Calculated properties

With PET-OMAD-S (machine-learned potential), we obtain for ordered Cd0.5Hg0.5Se0.5Te0.5 (space group R3m) a lowest zone-center optical phonon frequency (negative if imaginary) of 18.23 1/cm.

With DFT-r2SCAN, we obtain for CuGa3As2Te2 (space group P-4m2) (+0.5% biaxial strain in the (110) plane) a lowest zone-center optical phonon frequency (negative if imaginary) of 50.34 1/cm.

With PET-OMAD-S+D3(BJ) (machine-learned potential), we obtain for HfCl4 (space group I-42m) (on the lattice of TiCl4) a lowest zone-center optical phonon frequency (negative if imaginary) of 85.79 1/cm.

Calculations on HfSnO4 (space group I4_1/amd) with WC yield a lowest zone-center optical phonon frequency (negative if imaginary) of -46.87 1/cm.

Calculations on SrNi2As2 (space group I4/mmm) (+1.5% biaxial strain in the (100) plane) with HSE12s yield a lowest zone-center optical phonon frequency (negative if imaginary) of 30.05 1/cm.

Calculations on ordered BeHg0.5Zn0.5Te2 (space group Pmm2) with N12 yield a lowest zone-center optical phonon frequency (negative if imaginary) of 35.40 1/cm.

Calculations on IrPdGe (space group P-62m) with SevenNet-l3i5 (machine-learned potential) yield a lowest zone-center optical phonon frequency (negative if imaginary) of 59.29 1/cm.

Calculations on ZrTi2InB (space group P4/mmm) with DFT-PBEsol yield a lowest zone-center optical phonon frequency (negative if imaginary) of 115.0 1/cm.

Calculations on TiAu4Al3 (space group P4/mmm) with DFT-PBEsol yield a lowest zone-center optical phonon frequency (negative if imaginary) of 26.29 1/cm.

With DFT-r2SCAN, we obtain for Mg3Sb2O8 (space group R-3m) a lowest zone-center optical phonon frequency (negative if imaginary) of 124.7 1/cm, an average high-frequency dielectric constant of 3.434, a zero-frequency electronic refractive index (directional average) of 1.853 and a birefringence (n_e − n_o) of 0.060.

With optB86b-vdW, we obtain for IrAsTe (space group Pmn2_1) a lowest zone-center optical phonon frequency (negative if imaginary) of 92.69 1/cm.

Calculations on zinc telluride (space group P4_2/mnm) with DFT-r2SCAN yield a lowest zone-center optical phonon frequency (negative if imaginary) of 12.72 1/cm.

With PET-OMat-S+D3(BJ) (machine-learned potential), we obtain for CaAgSeI (space group R-3m) a lowest zone-center optical phonon frequency (negative if imaginary) of 29.07 1/cm.

With DFT-PBEsol, we obtain for Pb4SnSe2Te3 (space group R3m) (-4.5% biaxial strain in the (0001) plane, other dimensions held) a lowest zone-center optical phonon frequency (negative if imaginary) of 39.55 1/cm.

With Hartree-Fock+SOC, we obtain for Rb2CuAuC4 (space group Pmmm) (at 0.5 GPa) a lowest zone-center optical phonon frequency (negative if imaginary) of 28.10 1/cm.

Calculations on Rb2SrO2 (space group P-3m1) with DFT-r2SCAN yield a lowest zone-center optical phonon frequency (negative if imaginary) of 61.10 1/cm.